compound & space group & case & method & remark & result \\
\hline
zinc-blende indium(III) arsenide & - & sodium at an interstitial site & r²SCAN+rVV10 with HSE06 band edges + a hydrogenic model with r²SCAN's band mass & a lower state may be missing; spin-orbit coupling matters here, and is left out; this method missed its lab check & transition level ε(0/+1) measured from the VBM 0.42 eV; transition level ε(0/+1) measured down from the CBM 0.00 eV \\
diamond cubic silicon & Fd-3m, #227 & defect pair of chlorine at an interstitial site and a substitutional antimony atom, net magnetization 0 μB (q = +2), 1 μB (q = +1) & r²SCAN & one charge is never the lowest (negative U); the pair isn't bound at some charges; such values missed their lab check & lattice relaxation energy in charge state +2, starting from the relaxed structure of charge state +1 0.21 eV; Huang–Rhys factor in charge state +2, starting from the geometry of charge state +1 8.6; effective vibrational energy ħΩ of the charge +2 state along the +2/+1 configuration coordinate 24 meV; effective vibrational energy ħΩ of the charge +1 state along the +2/+1 configuration coordinate 15 meV \\
amorphous InGaZnO4 (cooled at 270 K/ps) & - & Zn atom (bonded to 4 O; 2.78 Å from the defect) at an O vacancy holding two H (charge 0; as two H on metals; the missing O was bonded to 2 Ga and 1 Zn; nearest metals Zn at 1.8 Å, Ga at 2.0 Å, Ga at 2.2 Å, In at 3.6 Å and Zn at 3.7 Å) & r²SCAN & such values missed their lab check; a learned potential made the glass; includes a lasting rearrangement of the glass & ⁶⁷Zn NQCC (C_Q) -24.2 MHz; EFG tensor asymmetry 0.84 \\
third intermediate in the aqueous cleavage of the Si-N bond of SiF3-NHSiH3 (a cluster model of silicon nitride) by F⁻ & - & 3 further explicit waters, etchant at 1 mol/L, associative path; at this point: adduct & B3LYP-D4/C-PCM & - & distance between the central Si and the leaving N 1.987 Å; Si–O distance to the incoming group 1.748 Å; entering group–reaction centre–leaving group bond angle 89 degrees \\
single Si vacancy at the mixed Hf/Si-terminated HfSi(110) surface (FeB type) & - & ideal bulk termination & r²SCAN & not checked against measurements; a lower path may exist; uses lower magnetic states in which it wasn't relaxed; another, rearranged cut of this plane is lower; this ideal face wouldn't be stable in equilibrium & harmonic TST attempt frequency for the hop across [001] 140 THz; magnitude of the imaginary mode frequency at the saddle point for the hop across [001] 2.1 THz \\
gas-phase ZnCl⁺ production via e⁻ + ZnCl(OCH2CF3) → ZnCl⁺ + OCH2CF3 + 2e⁻ & - & - & ωB97M-V//ωB97X-D3(BJ) & not checked against measurements & thermochemical threshold E_th(0 K) 12.59 eV \\
gaseous GaMe2(dmae) & - & name: (2-dimethylaminoethoxo)dimethylgallium & ωB97M-V//ωB97X-D3(BJ) & - & energy of the optimised cation relative to the vertically ionised molecule -0.38 eV \\
6.25 cat.% Gd + 3.12 cat.% Ti co-doped tetragonal ZrO2 (P42/nmc) with compensating O vacancies on 1.56% of O sites & - & σ = 0, single SQS configuration, Zr29Gd2TiO63 & r²SCAN+rVV10 & - & average AIM (Bader) charge of Gd 2.23 e; average AIM (Bader) charge of Zr 2.69 e; average AIM (Bader) charge of Ti 2.32 e; average AIM (Bader) charge of O -1.35 e \\
clean (0001) surface of ruthenium & - & (cyclopentadienyl)tris(dimethylamido)hafnium adsorbed on a full inhibitor layer of acetic acid (bound by AcOH → C2H3O2* + ½ H2; 7.6 per nm²), 10 Pa gas pressure, 1.57 nm² cell & transition-state theory on r²SCAN+rVV10 & not checked against measurements; with estimated vibrations & log10 of the equilibrium fractional coverage by the intact molecule at 250 °C, ignoring reactions -10.4 \\
amorphous InGaZnO_x (In/Ga/Zn molar ratio 3/2/1) & - & Ga atom (neighbours O at 1.81, 1.88, 1.88 and 1.88 Å; nearest metal Ga at 2.92 Å), defect-free, melt-quenched sample 2 & r²SCAN & not checked against measurements; a learned potential made the glass & initial-state Ga 1s binding energy relative to the average for gallium in the defect-free film -0.03 eV \\
clean NiAl(110) surface & - & Ga atom (in C4H10Ga; bonded to 2 C, and to 2 Ni and Al of the surface) of reacted GaEt3 (split into C4H10Ga (on Al and Ni) and C2H5 (on Al and Ni)), adsorbate coverage of 1.08 per nm² & RPBE ΔSCF on r²SCAN+rVV10 geometries & not checked against measurements; other products may be lower & core-level Ga 2p3/2 binding-energy shift (relative to Ga bonded to 3 C in gaseous GaEt3, after adding the adsorbate-free surface's work function) -1.94 eV \\
alpha-aluminium oxide & - & defect pair of an oxygen monovacancy and a carbon atom occupying an aluminum lattice site, charge 0, spin 1/2, about C1 symmetry, nucleus: O with 1 C at 1.47 Å and 3 Al at 1.90 to 2.21 Å, 1.47 Å from the atom with the most spin & HSE06 & this charge is never the stable one & ¹⁷O A_iso -10.1 MHz; axial component of the ¹⁷O hyperfine tensor, (A∥ − A_iso)/2 -9.00 MHz; eQV_zz/h at the ¹⁷O nucleus -7.55 MHz; asymmetry parameter of the electric-field-gradient (EFG) tensor 0.34; spin-up minus spin-down electron count in the atom's Voronoi cell 0.047 electrons; s-projected spin magnetization within the atom's PAW sphere 0.001 electrons \\
[Ir(OH)6]³⁻ in aqueous solution & - & octahedral coordination, spin singlet & ωB97M-V/SMD//B3LYP-D4 with 12 explicit outer waters & - & mean net charge of the outer water shell from IAO population analysis -1.24 e \\
pseudomorphic Fe on Ag(100) & - & 3 monolayers & r²SCAN+rVV10 & - & work function Φ 3.80 eV; shortest distance between the first layer and substrate Ag atoms 2.74 Å; net atomic charge from Bader analysis, per first-layer atom 0.25 e; layer-resolved Hirshfeld spin moment per atom of the top layer, absolute value 3.23 Bohr magnetons; first moment of the top layer's d-projected DOS relative to E_F -1.64 eV \\
bare Re(0001) & - & - & r²SCAN+rVV10 & - & workfunction 5.1 eV \\
aqueous cleavage of the Al-O bond of [AlF2(H2O)3-OH2]⁺ by water & - & extra explicit H2O: 3, medium: pure water, reaction: water exchange & ωB97M-V/SMD//B3LYP-D4 & this method missed its lab check; the change with temperature is unreliable; ωB97M-V's barriers on metals are below measured ones & ΔG‡(80 °C, largest rise from reactants or any earlier minimum) 37.8 kJ/mol; log₁₀(k_TST/s⁻¹) per bond (pure H₂O, 80 °C) 7.3; ΔG‡(160 °C, largest rise from reactants or any earlier minimum) 52.4 kJ/mol; log₁₀(k_TST/s⁻¹) per bond (pure H₂O, 160 °C) 6.6 \\
the gas-phase ion-pair formation e⁻ + CF3CH2I → CF3CHI⁺ + H⁻ + e⁻ & - & parent molecule: 1,1,1-trifluoro-2-iodoethane & r²SCAN-D4//ωB97X-D3(BJ) & not checked against measurements & thermochemical threshold E_th(0 K) 12.30 eV \\
amorphous InGaZnO_x (In/Ga/Zn molar ratio 2/1/2) & - & O atom (bonded to 1 In, 1 Ga and 2 Zn; 3.63 Å from the defect) at an O vacancy (charge +2; the missing O was bonded to 1 Ga and 3 Zn; nearest metals Ga at 1.8 Å, Zn at 2.0 Å, Zn at 2.2 Å, Zn at 2.7 Å and In at 3.6 Å) & r²SCAN & such values missed their lab check; a learned potential made the glass & C_Q(¹⁷O) 3.07 MHz; EFG tensor asymmetry 0.38 \\
clean (110) surface of tungsten & - & MoCl5 adsorbed on a full inhibitor layer of butyltrihydroxysilane (bound by Si(nBu)(OH)3 → SiC4H11O3* + ½ H2; 5.4 per nm²), A = 1.48 nm² per cell & transition-state theory on optB88-vdW//r²SCAN+rVV10 & not checked against measurements; each molecule is taken to wait as the bound ion; the adsorbed precursor is ionized, so this holds only at about one per cell; with estimated vibrations & molecular desorption activation energy from the local Arrhenius slope at 400 °C 1.67 eV; log10 k_des (k_des in s⁻¹) for desorption of the intact molecule at 250 °C 0.7; log10 k_des (k_des in s⁻¹) for desorption of the intact molecule at 400 °C 4.3; log10 k_des (k_des in s⁻¹) for desorption of the intact molecule at 550 °C 6.6 \\
ZrSi2 & Cmcm & Si on Zr's site & r²SCAN & - & defect relaxation volume (96-site supercell) 1.6 Å^3; QTAIM charge of the Si antisite atom 0.05 e \\
the gas-phase reaction InH2(vinyl) → InH2 + vinyl & - & - & a collision-limit estimate on r²SCAN-D4//PBE0-D3(BJ) & not checked against measurements & upper-bound log10 k(p→∞) at 200 °C, with k in s⁻¹ -12.3; upper-bound log10 k(p→∞) at 300 °C, with k in s⁻¹ -7.0; upper-bound log10 k(p→∞) at 400 °C, with k in s⁻¹ -3.3 \\
RuO4 adsorbed on silanol-terminated α-quartz SiO2(0001), 9.7 geminal Si–OH nm⁻² & - & 0.70 intact molecules per nm² & HSE06-D3//r²SCAN+rVV10 & the same calculation in r2SCAN+rVV10 missed its lab check & E_ad (negative values indicate attraction to the surface) -0.38 eV \\
perovskite SrTiO3 containing 1 Sr vacancy and 2 interstitial H per 4 formula units & - & stress-free Cm structure, most stable atomic arrangement found & DD-PBE0 on r²SCAN+rVV10 geometries & not checked against measurements & calculated energy gap 3.8 eV \\
dissociative ionization of gaseous TaCl2(NH2) into TaCl(NH2) + Cl⁺ + 2 e⁻ by electron impact & - & - & r²SCAN-D4//ωB97X-D3(BJ) & not checked against measurements; a ground state's spin is unsure & thermochemical threshold E_th(0 K) 18.07 eV \\